Computed values

[MACE-MPA-0 (machine-learned potential)] IrNi3Si8 (No. 166): formation energy = -0.4 eV/atom
[TPSS] InLi7O4 (No. 47) (remark: doubtful: it includes the strain energy of another functional's geometry): formation energy = -1.4 eV/atom
[PBE] C2TaZr (No. 123): formation energy = -0.8 eV/atom
[PBEsol] InAlN2 (R-3m): formation energy = -0.5 eV/atom
[r2SCAN+rVV10] Ba2GeO6Pb (No. 123) (remark: doubtful: it includes the strain energy of another functional's geometry): formation energy = -2.2 eV/atom
[SevenNet-l3i5 (machine-learned potential)] AuInSb2 (No. 156) (remark: doubtful: it relaxed to a cell whose proportions differ from the given one's by over 8%): formation energy = 0.0 eV/atom
[PBE+D3(BJ)] Ge2HfNbO8 (No. 25): formation energy = -2.2 eV/atom
[r2SCAN] MnPtCo2Ni4 (Pmm2) (remark: doubtful: it includes the strain energy of another functional's geometry): formation energy = -0.1 eV/atom
[PET-OMat-S (machine-learned potential)] FeSiY (No. 129): formation energy = -0.6 eV/atom
[PBEsol] N7Sc4Y3 (No. 160): formation energy = -1.9 eV/atom
[PET-OMat-S+D3(BJ) (machine-learned potential)] Al4P2AsSb (Pm): formation energy = -0.4 eV/atom
[PET-MAD-S 1.6 (machine-learned potential)] C4PbSi3 (No. 25): formation energy = 0.2 eV/atom
[optB86b-vdW] chalcopyrite BeP2Sn (remark: doubtful: it includes the strain energy of another functional's geometry): formation energy = -0.3 eV/atom
[LDA] GeSe (F-43m) (remark: doubtful: it includes the strain energy of another functional's geometry): formation energy = 0.1 eV/atom [experiment: GeSe (Pnma): formation enthalpy -50.3 kJ/mol (298.15 K, fluorine combustion calorimetry)]
[r2SCAN+rVV10] In3N2Sb (No. 44) (remark: doubtful: it includes the strain energy of another functional's geometry): formation energy = 0.0 eV/atom
[SCAN] Bi3SbTe6 (No. 160) (remark: doubtful: it includes the strain energy of another functional's geometry): formation energy = -0.1 eV/atom